With r2SCAN ΔSCF on r2SCAN+rVV10 geometries, we obtain for a surface Ti atom (bonded to 5 N, and to O of the adsorbate; 0.5 Å above the adsorbate-free surface's top heavy atom) beside the adsorbed product of the step RuO4 → RuO3* + O* on bare TiN(100) surface (surface coverage 0.86 nm⁻²) (remark: its lab check passed, but had no case like this; may be in another magnetic state; the product may have lower forms; may include a change of magnetic state) a XPS chemical shift of Ti 2p3/2 from the substrate component of -0.11 eV and a ΔBE_final(Ti 2p3/2) vs. substrate peak of 0.62 eV. Calculations on a pair made of an Al-for-Ga substitution and a vacancy on the Zn sublattice in IGZO in P2/m (Ga and Zn ordered in rows, charge -1, spin 1/2, about C1 symmetry, nucleus: O with 1 Ga at 1.90 Å and 1 Zn at 1.99 Å, with the most spin) with HSE06 (remark: this charge is never the stable one) yield a principal component of A(¹⁷O) with the smallest absolute value of 78.3 MHz, an oxygen-17 hyperfine interaction tensor eigenvalue with the middle absolute value of 79.4 MHz, a ¹⁷O HFC principal value A_ii (greatest in magnitude) of -301 MHz and a core-polarisation term of the isotropic ¹⁷O HFCC of 109 MHz. Calculations on substitutional Mn in diamond cubic silicon in Fd-3m (charge 0, spin 3/2, about C3v symmetry, nucleus: Si with 4 Si at 2.34 to 2.36 Å, 5.92 Å from the atom with the most spin, mean of 3 alike) with HSE06 (remark: may be spin-contaminated; the isotropic part lacks core polarization) yield a smallest-magnitude principal value of the ²⁹Si hyperfine tensor of -2.39 MHz, a ²⁹Si hyperfine parameter A_2 (principal values ordered by magnitude) of -2.50 MHz and a largest-magnitude principal value of the ²⁹Si hyperfine tensor of -3.55 MHz. With PBEsol, we obtain for 3-atom ruthenium cluster on the (0001) surface of ruthenium (most stable structure located, not reacted with the substrate) (remark: the same calculation in r2SCAN+rVV10 missed its lab check) a binding energy per atom relative to isolated adatoms (positive = bound) of 0.41 eV, a binding energy of one atom to the rest of the adsorbed cluster, relative to an isolated adatom (positive if bound) of 0.90 eV, a ΔE per atom relative to bulk metal of 1.11 eV and a binding energy per atom relative to free atoms (positive = bound) of 6.65 eV. Calculations on Hf5Si3 in P63/mcm (r2SCAN structure) with r2SCAN yield a ballistic-limit conductance per cross-sectional area, current crossing the (0001) plane of 0.377 ×10¹⁵ S/m², a ballistic-limit conductance per cross-sectional area, current crossing the (10-10) plane of 0.261 ×10¹⁵ S/m², a ballistic-limit conductance per cross-sectional area, current crossing the (11-20) plane of 0.259 ×10¹⁵ S/m² and a ballistic-limit conductance per cross-sectional area, current crossing the (10-11) plane of 0.358 ×10¹⁵ S/m². Calculations on gaseous Co(CO) (name: carbonylcobalt) with r2SCAN-D4//ωB97X-D3(BJ) yield an IP_vert of 7.31 eV and an adiabatic ionization energy of 7.28 eV. Calculations on Zn and Hf co-doped wurtzite AlN (16.7% and 16.7% of cation sites, respectively) ((0001)-oriented film at +1% biaxial strain, single Al32Zn8Hf8N48 special quasirandom structure) with r2SCAN+rVV10 (remark: not checked against measurements) yield an a-axis lattice parameter of 3.246 Å and a c of 5.006 Å. Calculations on the second intermediate in the aqueous cleavage of the Si-O bond of Si(OH)3-OTi(OH)3 (a cluster model of a silicate of Ti) by HF (3 further explicit waters, etchant at 1 mol/L, associative path; at this point: adduct) with B3LYP-D4/C-PCM yield a Si–O(leaving group) distance of 1.885 Å, a silicon–fluorine distance in the new bond of 1.706 Å and an angle between the newly formed bond and the leaving-group bond of 177 deg.